Simulation summary

Task: estimate the DFT (r2SCAN) result for a regular C-C bond with added 2 F near the interface of SiO2 on the polar faces of 4H-SiC (model 4) (1.1 Å into the 4H-SiC from interface 1, the Si face, (0001), of 4H-SiC against SiO2) (remark: one site in one model; the passivant doesn't stay bonded at the defect; the defect moves or rebonds away from this site; the same calculation in HSE06 missed its lab check).
Answer: thermodynamic charge-state transition energy (0/-2) measured from the valence band top of 4H-SiC 1.36 eV